Computed values

GLLB-SC predicts that trigonal Hf2ZrS5Se (P3m1, #156) has a calculated E_g (direct) of 1.985 eV.
SevenNet-0 (machine-learned potential) gives trigonal AuAsTe2 (P3m1, #156) (remark: doubtful: it relaxed to a cell whose proportions differ from the given one's by over 8%) a second-order elastic constant C11 of 43.39 GPa, a second-order elastic constant C12 of 51.12 GPa, a second-order elastic constant C13 of 29.78 GPa, a second-order elastic constant C33 of 29.49 GPa and a second-order elastic constant C44 of 7.27 GPa.
DFT-PBEsol predicts that monoclinic Pt4SiGe3 (Pm, #6) has a density of states N(E) averaged over approximately E_F ± 0.2 eV of 0.243 states/eV per atom.
DFT-PBEsol gives orthorhombic TiSi (Cmmm, #65) (+0.75% biaxial strain in the (001) plane) a density of states N(E) averaged over approximately E_F ± 0.2 eV of 0.549 states/eV per atom, a total energy per atom referenced to zero strain of 1.110 meV per atom and a mean in-plane stress (negative in compression) of 1.638 GPa.